First-principles data

K$_3$CaZn$_2$F$_9$ [P$\bar{3}$m1]; r²SCAN; principal EFG component V$_{zz}$ at the Ca site -0.94 ×10²¹ V/m²; (V$_{xx}$ − V$_{yy}$)/V$_{zz}$ at the Ca site 0.00; absolute value of the nuclear quadrupole coupling constant of calcium 0.925 MHz; highest Ca NQR frequency 0.198 MHz; principal EFG component V$_{zz}$ at the Zn site 0.25 ×10²¹ V/m²; (V$_{xx}$ − V$_{yy}$)/V$_{zz}$ at the Zn site 0.00
Cs$_2$Ca(SeO$_3$)$_2$ [R$\bar{3}$m]; r²SCAN; principal EFG component V$_{zz}$ at the Cs site -1.21 ×10²¹ V/m²; (V$_{xx}$ − V$_{yy}$)/V$_{zz}$ at the Cs site 0.00; absolute value of the nuclear quadrupole coupling constant of cesium 0.100 MHz; highest Cs NQR frequency 0.021 MHz; principal EFG component V$_{zz}$ at the Ca site -0.52 ×10²¹ V/m²; (V$_{xx}$ − V$_{yy}$)/V$_{zz}$ at the Ca site 0.00